DFT results

dissociation of BF(NH2)2 into B(NH2)2 and F in the gas phase
functional: CCSD(T)//ωB97X-D3(BJ)
remark: not checked against measurements
bond strength (BDE, 0 K): 7.22 eV

clean Cu(111) surface after uptake of 9.1 Cl atoms/nm², reaction 1/2 Cl2(g) → Cl(surface), lateral cell area of 0.66 nm²
functional: r2SCAN+rVV10
remark: this method missed its lab check
coverage-averaged reaction energy, 0 → this coverage: -1.93 eV
mean reaction energy between 6.1 nm⁻² and this coverage: -1.11 eV

gas-phase dissociation SiMeI → SiMe + I
functional: r2SCAN-D4//ωB97X-D3(BJ)
remark: not checked against measurements
bond strength (BDE, 0 K): 3.08 eV

polar orthorhombic (Pca21) ZrO2, clamped to the polar phase's (111) plane at +2% biaxial strain, in its own lowest orientation
functional: DFT (r2SCAN)
remark: not checked against measurements
energy relative to the polar o-phase (Pca2_1) film: 0.0 meV per formula unit

(Ca, Zr)-codoped w-GaN with Ca on 8.33% and Zr on 8.33% of cation sites, film orientation (0001), 0% biaxial strain, Ga40Ca4Zr4N48 simulation cell, one quasi-random structure
functional: r2SCAN+rVV10
mean in-plane Born effective charge of N (plane normal to c): -2.73 e
mean Born effective charge of nitrogen parallel to the c axis: -2.89 e

amorphous AlOF, reaction Al* + 3 F* + 3 C2H6(g) → Al vacancy + Al(C2H5)3(g) + 3 HF(g) at a top Al atom (originally bonded to 4 F and 2 O), in a rebuilt form of the surface, 1.39 nm² cell
functional: rev-vdW-DF2//r2SCAN+rVV10
remark: r2SCAN+rVV10 missed its lab check on which materials etch; one site of one small amorphous model
net reaction energy per atom removed: 10.66 eV

monoclinic arsenic selenide, Cl_Se center, site 4e (2 × As, mean bond length 2.41 Å)
functional: hybrid DFT (HSE06)
minimum Cl–As interatomic distance in charge state +1: 2.23 Å
off-centre displacement of the Cl atom at charge +1: 0.17 Å
minimum Cl–As interatomic distance in charge state 0: 2.23 Å
off-centre displacement of the Cl atom at charge 0: 0.34 Å
minimum Cl–As interatomic distance in charge state -1: 2.21 Å
off-centre displacement of the Cl atom at charge -1: 0.39 Å

α-quartz silicon dioxide, H_i–C_Si center, most favourable atomic arrangement for each defect charge
functional: DD-r2SCAN
remark: not checked against measurements
minimum principal component of the elastic dipole tensor, charge state -1, Fermi level at the valence band maximum (positive for expansion): -7.0 eV
intermediate principal value of the elastic dipole tensor (positive = expansive) for charge state -1, Fermi level at the VBM: -1.3 eV
largest elastic dipole eigenvalue at charge -1, Fermi energy at the valence-band maximum (positive if the lattice expands): 7.3 eV

H atom in an interstitial position near the boundary between monoclinic HfO2(001) and amorphous SiO2, on the a-SiO2 side, 6.3 Å from interface 1, bonds: 1 O at charge +1, 1 Si at charge -1
functional: hybrid DFT (HSE06)
remark: one site in one model; a metastable level; this method missed its lab check; includes rebonding
configuration-coordinate difference ΔQ between the +1 and 0 charge states: 4.3 amu^½ Å

non-crystalline Al2O3 carrying 7.2 OH per nm² of surface, O atom (in a molecule with no bond to the surface; bonded to C; accepting an H bond from O) of intact adsorbed CF3COOH, coverage = 0.90/nm2
functional: HSE06 ΔSCF on r2SCAN+rVV10 geometries
remark: not checked against measurements; one small patch, and a learned potential made the glass; the surface is metastable, as it has a lower form; at best metastable, as a reacted form is lower
O 1s CLS vs. C-bonded O in gas-phase CF3COOH: -1.78 eV

SiO2 on (001)-oriented Si, Si dangling bond (backed by three Si, a model of the Pb1 centre) with added O near the interface, at a depth of 0.7 Å in the Si from interface 2
functional: TASK
remark: one site in one model; one charge is only metastable; a lower structure may be missing; the passivant also bonds to other atoms; the defect moves or rebonds away from this site; a nearby site is lower; the same calculation in HSE06 missed its lab check
defect level (+1/0) above E_V of silicon: -0.06 eV

a 6-atom Ti cluster on monolayer MoS2, lowest form found, unreacted with the surface
functional: rev-vdW-DF2
remark: the same calculation in r2SCAN+rVV10 missed its lab check; rests on an intact structure that is metastable against reacting with the surface
binding energy per atom relative to isolated adatoms (positive = bound): 1.36 eV
energy cost of splitting off one atom as an isolated adatom: 1.45 eV
E_form per atom (vs. bulk metal): 1.31 eV
cohesive energy per atom of the adsorbed cluster, including its bonding to the surface, vs. free atoms (positive = bound): 4.08 eV
reaction energy for dissociation into adsorbed fragments of 4 and 2 atoms: 1.95 eV
reaction energy for dissociation into adsorbed fragments of 3 and 3 atoms: -0.10 eV

diamond cubic Si (Fd-3m), interstitial Al, charge +1, atom: Si with 4 Si at 2.36 to 2.42 Å and 1 Al at 2.48 Å, 2.5 Å from the defect
functional: r2SCAN ΔSCF
remark: such values missed their lab check; one k-point can split like atoms by about 0.3 eV; the frozen core may make Si's shifts 10 to 20% too large
ΔBE(Si 2p) vs. defect-free bulk: 0.67 eV
initial-state term of ΔE_B(Si 2p) (defective minus perfect crystal): 0.78 eV
core-hole screening component of the silicon 2p XPS chemical shift vs. the defect-free crystal: -0.11 eV

amorphous HfO2 with 6.7 OH per nm², reaction O-H* + SiH4 → O-SiH3* + H2, 1.19 nm² cell, gas at 10 Pa
functional: transition-state theory on optB88-vdW//r2SCAN+rVV10
remark: r2SCAN+rVV10 missed its lab check on sticking probabilities; one patch of a glass that a learned potential made
Arrhenius activation energy at 250 °C, relative to the adsorbed state: 0.76 eV
log10[k(250 °C)/s⁻¹] for the adsorbed precursor state reacting: 3.9
log10 of the reverse rate constant in s⁻¹ at 250 °C: -0.3
log10 of the reactive sticking coefficient at 250 °C: -7.3

Gd-doped rocksalt Ga0.75Sc0.25N with 2.08% of the cation sites substituted, zero external stress, random alloy modelled by one Ga35Sc12GdN48 SQS
functional: r2SCAN+rVV10
remark: the same calculation in HSE06 missed its lab check; 4f levels left out
calculated electronic band gap (counting any defect levels): 1.84 eV

water molecule taken up intact or as two OH groups by an amorphous oxide of indium, gallium and zinc in the atomic ratio 1:3:6, at a site beside a void where it rests at charge 0 as two hydroxyls, with O bonded to Zn at 1.95 Å, Zn at 1.99 Å, Ga at 2.29 Å, and O bonded to Zn at 1.95 Å, Zn at 2.02 Å
functional: hybrid DFT (HSE06)
remark: a learned potential made the glass; not checked against measurements, and a related check on crystals missed; one site in one model
dissociation energy ΔE_diss (intact molecule → two hydroxyls): -0.01 eV

La/Ga co-doped CaTiO3 perovskite (2 La replacing Ca and 2 Ga replacing Ti per 8 f.u.), stress-free crystal modeled by one SQS with Pm symmetry, pseudocubic lattice constants a ≤ b ≤ c
functional: DFT (PBEsol)
remark: not checked against measurements; the perovskite cell's tilts and polarity may come from its cation order; includes local shifts around the defects
mean Ti polar displacement ⟨u_a⟩: 0.000 Å
mean polar off-centring of titanium along the b axis: 0.025 Å
average polar shift of Ti in the c direction: 0.018 Å

B-niobium(V) oxide (C2/c), Mo_i center
functional: hybrid DFT (HSE06)
remark: the guest may have taken a host atom's site
minimum Mo–O interatomic distance in charge state +5: 1.78 Å

low-density a-InGaZnO4 (ρ = 5.53 g/cm³), Zn atom (bonded to 4 O; 2.66 Å from the defect) at an O vacancy (charge +2; the missing O was bonded to 1 In and 3 Zn; nearest metals Zn at 2.1 Å, In at 2.2 Å, Zn at 2.7 Å, Zn at 2.8 Å and Ga at 3.3 Å)
functional: HSE06 on r2SCAN geometries
remark: such values missed their lab check; a learned potential made the glass
zinc-67 quadrupolar coupling C_Q: 32.4 MHz

rhombohedral LAO (R-3c), Sb_La center
functional: r2SCAN with HSE06 band edges
remark: such peaks were too low in GaN
PL peak position for radiative electron capture by the +2 charge state: 1.98 eV

Zn(C2H5)–acac bond cleavage in Zn(C2H5)(acac)*, leaving Zn(C2H5)* and acac*, on Ni(111), acac: acetylacetonate
functional: r2SCAN+rVV10//rev-vdW-DF2
remark: the same calculation in rev-vdW-DF2 missed its lab check; no saddle was found on the path
ΔE_max of the proposed path vs. adsorbed reactant: 0.02 eV
apparent activation energy along the proposed path, relative to the reactant in the gas phase: -2.46 eV

sinoite (disilicon dinitride oxide), H_i–N_O center, charge -1, spin 1/2, about Cs symmetry, nucleus: N with 3 Si at 1.71 to 1.76 Å, 1.76 Å from the atom with the most spin, mean of 2 alike
functional: hybrid DFT (HSE06)
remark: this charge is never the stable one
p-orbital spin population in the atom's PAW sphere: 0.010 electrons

the gas-phase dissociative electron attachment e⁻ + InFBr2 → InBr2⁻ + F
functional: PBE0-D3(BJ)//ωB97X-D3(BJ)
remark: not checked against measurements
thermodynamic threshold (T = 0 K): 1.07 eV

Si dangling bond (backed by two Si and one O) with added Br near the interface of HfO2/SiO2 on Si(001), top interface SiO2/Si(001), no. 1, 0.6 Å on the Si side
functional: HISS
remark: one site in one model; shallow levels aren't counted; a lower structure may be missing
stable defect charge state q from VBM to CBM of Si: 0.00 e

step Ru(CH2CHCH2)* + H* ⟶ CH3CHCH2* + Ru* on the Ru(0001) slab
functional: harmonic transition-state theory on optB88-vdW//rev-vdW-DF2
remark: the same calculation in rev-vdW-DF2 missed its lab check on barriers; the saddle is only one stage's, and another may be higher; DFT didn't follow the whole path
log10 of the forward reaction rate per site in s⁻¹ at unit coverages and 200 °C: -0.5
log10 of the forward reaction rate per site in s⁻¹ at unit coverages and 300 °C: 1.7
log10 of the forward reaction rate per site in s⁻¹ at unit coverages and 400 °C: 3.3
log10 of the reverse reaction rate per site in s⁻¹ at unit coverages and 300 °C: 5.9

substitutional F at the O site in a-InGaZnO with In:Ga:Zn = 2:3:1, charge -1, as a fluoride ion, with two electrons trapped near it, with F bonded to Zn at 1.98 Å, In at 2.22 Å
functional: DFT (r2SCAN)
remark: a learned potential made the glass; the ion has left its site, so it's more like an interstitial near a neutral vacancy
maximum harmonic wavenumber ν̃_max of the defect atoms, host held fixed: 364 1/cm
QTAIM charge of that F atom: -0.78 e

rutile stannic oxide (P42/mnm), H_i–V_Sn center, charge -2, spin 1/2, about C1 symmetry, nucleus: Sn with 6 O at 1.95 to 2.09 Å, 4.74 Å from the atom with the most spin
functional: r2SCAN on HSE06 geometries
remark: the isotropic part lacks core polarization
isotropic ¹¹⁹Sn hyperfine coupling constant A_iso: 19.1 MHz
anisotropic ¹¹⁹Sn hyperfine coupling constant b (A∥ = a + 2b): -1.52 MHz

gas-phase ligand-exchange reaction WF6 + AlH3 → WHF5 + AlH2F
functional: CCSD(T)//ωB97X-D3(BJ)
remark: not checked against measurements; its basis overbinds saddles with such heavy atoms, so the barrier is probably too low
enthalpy of the singlet transition state for step 1 of 2 relative to the separated reactants at 298 K: 0.4 kJ mol⁻¹

tungsten (Im-3m), migration of the phosphorus interstitial, P_PH3 = P_H2 = 1 bar, hypothetical dilute solution with compound formation suppressed
functional: r2SCAN + harmonic transition-state theory
remark: not checked against measurements; the barrier differs much at the rougher settings that chose the path
log₁₀ of the permeability Φ (atoms m⁻¹ s⁻¹) at 100 °C: -60.9
log₁₀ of the permeability Φ (atoms m⁻¹ s⁻¹) at 400 °C: -23.9
log₁₀ of the permeability Φ (atoms m⁻¹ s⁻¹) at 800 °C: -6.5

MgO (Fm-3m), interstitial Co
functional: DD-RSH-CAM
remark: a lower state may be missing; less sure for a partly filled d or f shell; a charge may not be stable; the host's gap may be too wide; this method missed its lab check
charge-state transition level (-1/0) referenced to the VBM: 8.43 eV
charge-state transition level (-1/0) under the CBM: 0.10 eV

reaction 3 Rh(Me-amd)(CO)2(g) + 4/3 Si3H8(g) → Rh3Si4(s) + 3/2 CH3CHNCH3(g) + 3/2 CH3NCCH2(g) + 3 HCN(g) + 6 CO(g) + 25/3 H2(g), Me-amd: N,N'-dimethylacetamidinate
functional: rev-vdW-DF2
remark: this method missed its lab check, putting depositions too far uphill
ΔE_el for the reaction: 5.66 eV
reaction free energy at 200 °C with each gas at 1 bar: -5.77 eV
reaction free energy at 300 °C with each gas at 1 bar: -7.81 eV
reaction free energy at 400 °C with each gas at 1 bar: -9.86 eV

TiN(111), with a full layer of O in the places of the next N, and H on one O in three, reaction O-H* + Hf(NMe2)4 → O-Hf(NMe2)3* + HNMe2 (Hf(NMe2)4 = tetrakis(dimethylamido)hafnium) at a full inhibitor layer of trimethoxy(propyl)silane (bound by Si(nPr)(OMe)3 + H* → SiC5H13O2* + CH4O; 1.8 per nm²), 1.62 nm² cell, gas at 10 Pa
functional: transition-state theory on rev-vdW-DF2//r2SCAN+rVV10
remark: not checked against measurements; a surface atom is drawn up, over an unknown barrier; an unconfirmed saddle; with estimated vibrations
log10 of the reverse rate constant in s⁻¹ at 250 °C: 9.0